clean molybdenum (110) surface, reaction [C4H7O]* + Mo(cht)(CO)3 → [C4H7O]Mo(cht)(CO)2* + CO (Mo(cht)(CO)3 = tricarbonyl(cycloheptatriene)molybdenum) at a full inhibitor layer of butanal (bound by butanal → C4H7O* + ½ H2; 5.9 per nm²), less one molecule per cell,, surface cell area 1.54 nm²
functional: rev-vdW-DF2//r2SCAN+rVV10
remark: not checked against measurements; a spectator ligand has slipped on or left its metal; an unconfirmed saddle
saddle-point energy relative to the isolated reactants: 2.48 eV
activation energy Ea referenced to the adsorbed state: 3.02 eV

gas-phase reaction NbO(OEt)3 → NbO(OEt)2 + OEt
functional: PBE0-D3(BJ)
remark: not checked against measurements
bond-breaking enthalpy at 298 K: 430.3 kJ mol⁻¹
entropy of reaction at 298 K and 1 bar: 187 J/(mol K)

gaseous AlHMeCl, name: chlorohydrido(methyl)aluminium
functional: CCSD(T)//ωB97X-D3(BJ)
remark: not checked against measurements
adiabatic electron affinity: 0.46 eV
vertical photodetachment energy of the anion: 1.36 eV

IGZO (P2/m, No. 10), F interstitial neighboring a Mg dopant on a Zn site, S = 1/2 center in charge state 0, symmetry close to C1, host with ordered rows of Ga and Zn
functional: DD-PBE0 on HSE06 geometries
remark: a lower, rearranged state exists
total net spin on fluorine atoms: 0.03 electrons
total net spin on gallium atoms: -0.01 electrons
total net spin on indium atoms: 0.00 electrons
total net spin on magnesium atoms: 0.00 electrons
total net spin on oxygen atoms: 0.98 electrons
total net spin on zinc atoms: 0.00 electrons

beta-silicon nitride, Fe dopant on a Si site, -2 charge state, spin-2, near-Cs symmetry
functional: PBEsol on HSE06 geometries
total net spin on iron atoms: 3.35 electrons
total net spin on nitrogen atoms: 0.53 electrons
total net spin on silicon atoms: 0.13 electrons

amorphous SiO2 with 4.1 OH per nm², reaction O-H* + HfCpCl3 → O-HfCl3* + CpH (HfCpCl3 = trichloro(cyclopentadienyl)hafnium) at a full inhibitor layer of bis(dimethylamino)dimethylsilane (bound by SiMe2(NMe2)2 + H* → SiC4H12N* + C2H7N; 2.1 per nm²), less one molecule per cell,, 1.45 nm² cell, gas at 10 Pa
functional: transition-state theory on HSE06-D3(BJ)//r2SCAN+rVV10
remark: not checked against measurements; one patch of a glass that a learned potential made; the reference layer relaxed to a lower form; the slab has a lower form; with estimated vibrations
log10 of the net turnover frequency in s⁻¹ at 150 °C, neglecting competing reactions: -11.9
log10 of the net turnover frequency in s⁻¹ at 250 °C, neglecting competing reactions: -10.1
log10 of the net turnover frequency in s⁻¹ at 350 °C, neglecting competing reactions: -8.9

tetragonal ZrO2 (P42/nmc), on a (011) polar-phase template at 0% epitaxial strain, each phase in its own minimum-energy orientation
functional: r2SCAN
remark: not checked against measurements
mean optical dielectric constant: 5.05

substrate-free brookite-type TiO2 film ((100) orientation, 3 cation layers), indexed with a = 9.2 Å, b = 5.4 Å, c = 5.1 Å, no adsorbates
functional: r2SCAN+rVV10
remark: not checked against measurements
avg. bond length (cation layer no. 1 from the higher-vacuum-level surface): 1.861 Å
avg. bond length (cation layer no. 2 from the higher-vacuum-level surface): 1.935 Å
avg. bond length (cation layer no. 3 from the higher-vacuum-level surface): 1.852 Å

TS geometry for migration of atomic carbon into the IrSi(011) surface terminated by Si, axes b < a < c, 1.3 C atoms/nm², between its most stable site on the surface and that up to 2.15 Å deep
functional: rev-vdW-DF2
C height above the topmost atoms of the clean surface: -1.65 Å
shortest C–Ir distance: 1.92 Å
shortest C–Si distance: 2.04 Å
atoms-in-molecules (AIM) charge of carbon: -0.93 e

oxygen vacancy near the a-HfO2/a-In3GaZn2O8 interface, 0.5 Å deep in a-In3GaZn2O8, measured from interface 1
functional: HISS
remark: one site in one model; a metastable level in HSE06; the same calculation in HSE06 missed its lab check
ε(+1/0) − E_VBM, a-In3GaZn2O8: 1.67 eV

Au(CH4N2S)(H2O)⁺ (aq), linear, singlet, ligand bound by 1 S; ligand, in any protonation state: thiourea
functional: B3LYP-D4/C-PCM with no outer waters
d(O–H) of the most positively charged hydrogen: 0.974 Å
ZPVE: 229.2 kJ mol⁻¹
gold coordination number (CN): 2

the reaction CH3NC(CH3)NCH* → CH3NC(CH3)NC* + H* on Ru(0001)
functional: harmonic transition-state theory on optB88-vdW//rev-vdW-DF2
remark: the same calculation in rev-vdW-DF2 missed its lab check on barriers
log10 of the rate constant of the forward reaction in s⁻¹ at 200 °C: 7.4
log10 of the rate constant of the forward reaction in s⁻¹ at 300 °C: 8.4
log10 of the rate constant of the forward reaction in s⁻¹ at 400 °C: 9.1
log10 of the backward rate constant in site⁻¹ s⁻¹ at 300 °C and unit coverages: 7.2

bare NiSi(010), in the setting Pnma, whose b is the shortest axis, I atom (bonded to 2 Ni of the surface) of reacted SiH2I2 (split into SiH2 (on Ni and Si), I (on Ni) and I (on Si)), coverage 0.89 per nm²
functional: PBEsol ΔSCF on r2SCAN+rVV10 geometries
remark: not checked against measurements; the thin slab distorts; the surface is metastable, as it has a lower form; other products may be lower
ΔEB(I 3d5/2) relative to Si-bonded I in SiH2I2 gas with the surface's pre-adsorption work function added: -2.57 eV

phosphosilicate glass with one P to eight Si (modelled as Si32P4O74), reaction P-O + H2 → P-H + H-O of one molecule with one P-O bond, at one 1.58 Å bond picked for a low product, with the attacked P bonded to 4 O, and the leaving O to 1 P and 1 Si at an angle of 147° to the bond, before the molecule comes
functional: r2SCAN+rVV10
remark: the glass is a bond-switching model
net Bader charge of the phosphorus atom under attack: 3.76 e
q_Bader(leaving O): -1.60 e

gas-phase reaction LaCp2(NHtBu) → LaCp2 + NHtBu
functional: PBE0-D3(BJ)
La-L bond length in the reactant (L = leaving ligand, bound through N): 2.271 Å
sum of Wiberg-Mayer bond orders to the leaving ligand: 1.04
relaxed force constant of the dissociating bond: 172 N/m
q_Bader(LG), reactant (LG = leaving group): -0.65 e
De to unrelaxed fragments: 366 kJ mol⁻¹

molybdenum disilicide, step along [1-11] on the (110) surface, C11b structure, unreconstructed, one layer high, from the vicinal (2 1 -1) surface with terraces 5.9 Å wide, third lowest-energy edge termination in PBEsol at midway chemical potentials, whose least coordinated atom is Mo with 5 neighbours, with 1 fewer Si atom per period than the crystal and its terraces would have
functional: LDA on rescaled PBEsol geometries
remark: the same calculation in r2SCAN+rVV10 missed its lab check
step formation energy per period at chemical potentials midway between the elemental limits: 1747 meV
ledge energy per unit length at the centre of the chemical potential window set by the pure elements: 388.3 meV/Å
ledge energy per edge period in equilibrium with a pure molybdenum reservoir: 1311 meV
ledge energy per edge period in equilibrium with a pure silicon reservoir: 2183 meV

V-substituted 2H-WS2 (P63/mmc, 4.17% of W replaced, N_V = 7.7×10²⁰ cm⁻³), non-SOC calculation, bulk layered phase, ordered array of charge-neutral dopants, undoped lattice constants from r2SCAN+rVV10
functional: HSE06 on r2SCAN+rVV10 geometries
remark: not checked against measurements
Fermi energy measured down from the top of the valence band in the dopant-free host with as many holes and a uniform neutralizing background: 0.469 eV

gas-phase dissociative electron attachment e⁻ + TiCl(OEt) → Ti(OEt) + Cl⁻
functional: CCSD(T)//ωB97X-D3(BJ)
remark: not checked against measurements; a ground state's spin is unsure
0 K thermochemical limit for the reaction: 1.93 eV

gaseous HCNH, name: iminomethyl radical
functional: r2SCAN-D4//ωB97X-D3(BJ)
adiabatic ionization energy: 7.31 eV

trimolybdenum silicide (Pm-3n, No. 223), free-standing 0.67 nm thick (100) film, 5-layer slab, Mo/Si-terminated on both sides, transport along the lower-conductivity in-plane <100> direction at 300 K
functional: r2SCAN
remark: not checked against measurements
G_ball/W (ΔEF = -0.2 eV): 6.47 G₀/nm
G_ball/W (ΔEF = -0.1 eV): 6.76 G₀/nm
G_ball/W (ΔEF = +0.1 eV): 7.20 G₀/nm
G_ball/W (ΔEF = +0.2 eV): 7.78 G₀/nm

gas-phase reaction P(vinyl)3 → PH(vinyl)2 + C2H2
functional: PBE0-D3(BJ)
size of the imaginary frequency along the reaction coordinate at the transition state: 941 1/cm
d(C-H) of the breaking bond in the transition state: 1.854 Å
d(P-C) of the breaking bond in the transition state: 1.748 Å
r‡(P···H), forming: 1.499 Å

SiH(NMe2)3 adsorbed on bare Rh(111), non-dissociative adsorption, θ = 1.01 nm⁻²
functional: rev-vdW-DF2
remark: partly dissociated, with a bond stretched by over 18%; at best metastable, as a reacted form is lower in r2SCAN+rVV10
shortest bond length between an Si atom of the adsorbate and an Rh atom of the surface: 2.31 Å

magnesium oxide, Y dopant on a Mg site, charge state +1
functional: r2SCAN
remark: such values missed their lab check
initial-state O 1s core-level binding-energy shift relative to the perfect crystal, averaged over 6 atoms 2.2 Å from the defect center: 0.79 eV

substrate-free Hf0.5Zr0.5O2 film 8 cation layers thick, cut parallel to the (112) plane of the tetragonal P42/nmc crystal, (hkl) in the 3.6 × 3.6 × 5.2 Å cell setting, Hf/Zr ordered in alternate planes, in-plane εxx = εyy = -1.5%, no adsorbates
functional: one-shot HSE06 on r2SCAN+rVV10 orbitals and geometries
remark: not checked against measurements
surface energy σ (mean of both faces, relative to the equally strained crystal): 1.57 J/m2
excess energy over the strain-free bulk monoclinic polymorph (P21/c): 576.4 meV per cation
bulk energy difference ΔE (equally strained parent crystal minus unstrained monoclinic P21/c): 139.3 meV per cation

H_i close to the Si(110)–SiO2 boundary, d = 0.0 Å into Si from interface 2, O-bonded (1) for q = +1, Si-bonded (1) for q = -1
functional: HSE06
remark: one site in one model; its depth differs with its charge; this method missed its lab check
(+1/-1) charge transition level above the Si VBM: 0.85 eV
thermodynamic transition level (+1/-1), energy below the conduction band minimum of Si: 0.27 eV
ε(+1/-1) − E_VBM, a-SiO2: 4.45 eV
trap level (+1/-1) below EC of a-SiO2: 3.02 eV

cyclo[CCHCHCHCHCH] adsorbed on Si-terminated C54-TiSi2(111) precovered with 18.4 Si per nm², 1.36 nm² cell
functional: rev-vdW-DF2
remark: this method missed its lab check on clean surfaces; the surface itself rearranges; the layer rearranges into a lower form than its reference; an adsorbed state may be short-lived; the layer is metastable
energy of formation from CH4(g) and H2(g): 5.28 eV
adsorption energy penalty vs. the clean surface (positive = weaker binding): -0.85 eV

Si(100)-(2×1) passivated with one H per dimer atom, in which 3.4 H/nm² have been swapped for Br, reaction H(surface) + 1/2 Br2(g) → Br(surface) + 1/2 H2(g), 1.18 nm² supercell
functional: r2SCAN+rVV10
remark: this method missed its lab check on metals
average reaction energy from zero to this coverage: -1.44 eV

gaseous Sn(OAc)⁻, triplet, rearranged, anion of: (acetato)tin
functional: ωB97X-D3(BJ)
shortest Sn–O distance: 2.181 Å

amorphous In-Ga-Zn oxide (In:Ga:Zn = 4:2:3), In atom (with a share of the trapped electrons; neighbours O at 2.07, 2.21, 2.31 and 2.37 Å; nearest metal In at 2.75 Å; 5.71 Å from the defect) at interstitial H (charge -1; as a hydroxyl; nearest metals In at 2.6 Å, In at 2.7 Å, In at 3.0 Å, Zn at 3.0 Å and In at 3.2 Å)
functional: r2SCAN
remark: not checked against measurements; a learned potential made the glass; metals trap two of the electrons, and in HSE06 such forms are almost never as stable as charge +1; without the cell's charged background, about 0.2 eV higher per unit of positive charge; with the core hole its sign may differ
In 1s XPS binding energy shift (initial-state approximation) referenced to the mean of all In sites in the defect-free film: 0.35 eV
defect-induced initial-state shift in the In 1s binding energy of the same atom: 0.09 eV

the gas-phase dissociation ReF5⁺ → ReF4 + F⁺
functional: ωB97M-V//ωB97X-D3(BJ)
remark: not checked against measurements
ΔE of dissociation at 0 K: 11.05 eV

CpH adsorbed on Al-terminated Al3Ta(110)
functional: optB88-vdW//rev-vdW-DF2
remark: the same calculation in rev-vdW-DF2 missed its lab check on binding energies
adsorption Gibbs free energy ΔG_ads(T, p) at T = 200 °C and p = 10 Pa, harmonic approximation: 0.35 eV
adsorption Gibbs free energy ΔG_ads(T, p) at T = 300 °C and p = 10 Pa, harmonic approximation: 0.61 eV
adsorption Gibbs free energy ΔG_ads(T, p) at T = 400 °C and p = 10 Pa, harmonic approximation: 0.88 eV

gaseous Ir(OH), name: hydroxoiridium
functional: r2SCAN-D4//ωB97X-D3(BJ)
remark: not checked against measurements; a ground state's spin is unsure
adiabatic electron affinity: 1.31 eV